F/GaAs(110) with 8.9 F atoms nm⁻² adsorbed on the originally clean surface (simulation cell with a 1.35 nm² cross-section parallel to the surface) was studied in r2SCAN+rVV10 (remark: a rebuilt layer, which a real surface needn't reach), where its mean net atomic charge (Bader) before modification, surface Ga that gains 1 added F neighbors equals 0.71 e, its average Bader charge on surface Ga atoms with 1 added F, after surface modification equals 0.98 e, its mean interatomic distance, prior to modification, along the Ga–As back bonds that stay intact, for surface Ga binding 1 added F equals 2.445 Å and its avg. Ga-As back bond length, modified surface, intact bonds, surface Ga with 1 added F equals 2.433 Å.